Mg₃SeS₂ (Cmc2₁), gap: HSE06, wavelength: 589, thickness: 500 by r²SCAN with independent particles and HSE06's gap, where absorption reaches 1 per μm -> photon energy at which absorption reaches 1 per μm 4.25 eV
calcite-type AlBO₃, gap: HSE06, wavelength: 193, thickness: 500 by r²SCAN with independent particles and HSE06's gap, where absorption reaches 1 per μm (remark: by direct transitions alone, 0.59 eV above the indirect gap) -> photon energy at which absorption reaches 1 per μm 8.53 eV
AlGaCu₂Te₄ (I-4), gap: HSE06, wavelength: 589, thickness: 500 by r²SCAN+rVV10 with independent particles and HSE06's gap, where absorption reaches 1 per μm (remark: by direct transitions alone, 0.19 eV above the indirect gap) -> photon energy at which absorption reaches 1 per μm 1.78 eV
spinel Fe₂MnO₄, gap: HSE06, wavelength: 589, thickness: 500 by r²SCAN+U with independent particles and HSE06's gap, where absorption reaches 1 per μm (remark: 0.57 eV above the gap) -> photon energy at which absorption reaches 1 per μm 2.20 eV
ZrSnO4 (Cmmm), gap: HSE06, wavelength: 589, thickness: 500 by r²SCAN with independent particles and HSE06's gap, where absorption reaches 1 per μm (remark: 0.71 eV above the gap) -> photon energy at which absorption reaches 1 per μm 4.61 eV
Nb₈CuLi₂₃O₃₂ (Cm), gap: HSE06, wavelength: 589, thickness: 500 by r²SCAN with independent particles and HSE06's gap, where absorption reaches 1 per μm -> photon energy at which absorption reaches 1 per μm 3.46 eV
LuRbO₂ (R-3m), gap: HSE06, wavelength: 589, thickness: 500 by r²SCAN with independent particles and HSE06's gap, where absorption reaches 1 per μm (remark: by direct transitions alone, 0.13 eV above the indirect gap) -> photon energy at which absorption reaches 1 per μm 5.16 eV
Mn₄Y₈Ba₅O₂₁ (I4/m), gap: HSE06, wavelength: 589, thickness: 500 by r²SCAN+U with independent particles and HSE06's gap, where absorption reaches 1 per μm (remark: 0.81 eV above the gap) -> photon energy at which absorption reaches 1 per μm 4.13 eV